{"compound": "La2SrS2F4", "space_group": "I4/mmm", "system": "Te replacing S (TeS), 1 in 8", "method": "MACE-MPA-0 (machine-learned potential)", "substitution energy [eV]": 2.02}
{"compound": "Al6PAsSb4", "space_group": "P1", "system": "Sn replacing Al (SnAl) (site 6 of 6), 1 in 24", "method": "LDA", "remark": "doubtful: it includes the strain energy of another functional's geometry", "substitution energy [eV]": 1.38}
{"compound": "Mo3Zn2O8", "space_group": "P6_3mc", "system": "Mn replacing Zn (MnZn) (6-fold site), 1 in 4", "method": "r2SCAN+rVV10", "remark": "doubtful: this method may have relaxed the cell to another structure than the given one", "substitution energy [eV]": -0.98}
{"compound": "Ag2GeSeTe2", "space_group": "Cm", "system": "B replacing Ge (BGe), 1 in 6", "method": "r2SCAN+rVV10", "substitution energy [eV]": 0.97}
{"compound": "Pt8YLa3", "space_group": "Cm", "system": "Ag replacing Pt (AgPt) (site 1 of 4), 1 in 24", "method": "LDA", "remark": "doubtful: it includes the strain energy of another functional's geometry", "substitution energy [eV]": 1.44}
{"compound": "4Ha-tantalum(IV) selenide", "system": "Mg replacing Ta (MgTa) (site 3 of 3), 1 in 16", "method": "rev-vdW-DF2", "remark": "doubtful: it includes the strain energy of another functional's geometry", "substitution energy [eV]": 1.77}
{"compound": "RhScAs", "space_group": "P31m", "system": "P replacing As (PAs) (next to 6 Rh and 3 Sc), 1 in 9", "method": "mBEEF", "remark": "doubtful: the cell isn't fully relaxed", "substitution energy [eV]": -0.18}
{"compound": "Pd2Ti", "space_group": "I4/mmm", "system": "Hf replacing Ti (HfTi), 1 in 9", "method": "r2SCAN", "substitution energy [eV]": -0.46}
{"compound": "SnY4N2S", "space_group": "P-6m2", "system": "Se replacing S (SeS), 1 in 4", "method": "HSE06", "substitution energy [eV]": 0.63}
{"compound": "RuSc6Te2", "space_group": "P31m", "system": "Y replacing Sc (YSc) (11-fold site), 1 in 18", "method": "HSE06", "remark": "doubtful: the cells may differ in a second way, such as a distortion that only some of them made, so their differences needn't come from the stated change", "substitution energy [eV]": -0.45}
{"compound": "chalcopyrite AgAlS2", "space_group": "I-42d", "system": "Cd substituting for Ag, 1 in 8", "method": "r2SCAN", "substitution energy [eV]": 1.08}
{"compound": "tetragonal zircon bismuth vanadium tetraoxide", "system": "Ag replacing vanadium (Ag_V), 1 in 6", "method": "WC", "remark": "doubtful: it includes the strain energy of another functional's geometry", "substitution energy [eV]": 12.38}
{"compound": "CuBa2O3", "space_group": "Immm", "system": "Bi replacing Cu (BiCu), 1 in 5", "method": "PBEsol", "substitution energy [eV]": 0.29}
{"compound": "MgTa2S4", "space_group": "Imm2", "system": "Sb substituting for S (4-fold site), 1 in 20", "method": "PET-MAD-S 1.6 (machine-learned potential)", "substitution energy [eV]": 2.92}
{"compound": "Ag (metallic silver)", "system": "Al substitutional (AlAg), 1 in 27", "method": "r2SCAN", "substitution energy [eV]": -0.06}
{"compound": "Sc6SbAs3S2", "space_group": "P-1", "system": "W replacing Sc (WSc) (next to 3 As, 2 S and 1 Sb), 1 in 18", "method": "r2SCAN", "substitution energy [eV]": 4.86}